DFT results

According to optB88-vdW//rev-vdW-DF2, the surface reaction Al(CH$_3$)$_2$Cl$_2$(ads) + RuCl(CO)$_3$(ads) → Ru(CH$_3$)Cl(CO)$_3$(ads) + Al(CH$_3$)Cl$_2$(ads) on Al-terminated RuAl(100) (remark: the same calculation in rev-vdW-DF2 missed its lab check) has an activation barrier from the separately adsorbed reactants of 1.81 eV.
According to DFT-LDA, 5-ML WS$_2$ with AbA/CaC/AcA/CbC/BcB interlayer registry (stacking listed bottom to top, anions in uppercase) (remark: not checked against measurements) has a lattice constant (fixed at the lone layer's) of 3.131 Å, an electrostatic potential step (vacuum above minus below) of 0.8 mV and an out-of-plane 2D polarization (positive upward) of 0.007 pC/m.
According to ωB97M-V//ωB97X-D3(BJ), gaseous SnCl3(OiPr) (name: trichloro(isopropoxo)tin) has a O 2p share of the orbital emptied by vertical ionization of 66 %, a C 2p share of the orbital emptied by vertical ionization of 15 %, a H 1s share of the orbital emptied by vertical ionization of 11 % and a root-mean-square radius of the orbital emptied by vertical ionization of 1.5 Å.
According to optB88-vdW//PBE0-D3(BJ), the gas-phase reaction HfCpCl3 → HfCl3 + Cp (remark: not checked against measurements) has a reaction enthalpy at 298 K of 408.0 kJ/mol.
At the r2SCAN-D4//ωB97X-D3(BJ) level, the gas-phase dissociative ionization e⁻ + Si(OH)2(OEt) → Si(OH)2 + OEt⁺ (rearranged) + 2 e⁻ (remark: not checked against measurements) shows a thermochemical threshold energy at 0 K of 9.35 eV.
According to RPBE//rev-vdW-DF2, Cp adsorbed on Al/Ni-terminated NiAl(110) precovered with 2.1 I per nm² (cell cross-section 0.94 nm^2) (remark: the same calculation in rev-vdW-DF2 missed its lab check on clean surfaces) has a formation energy (against CH4(g) and H2(g)) of 7.11 eV and a change in adsorption energy from the clean surface (positive if weaker) of 0.02 eV.
According to r2SCAN-D4//ωB97X-D3(BJ), the gas-phase dissociative ionization e⁻ + GeH3(tBu) → GeH3 + tBu⁺ + 2 e⁻ (remark: not checked against measurements) has a thermochemical threshold energy at 0 K of 9.41 eV.
At the HSE06 on r2SCAN+rVV10 geometries level, a free-standing (101) film of 8 cation layers cut from polar orthorhombic (Pca21) HfO2 (polar axis c, bare) (remark: not checked against measurements) shows an energy of the crystal that it was cut from relative to the bulk monoclinic (P21/c) phase of 72.4 meV per cation.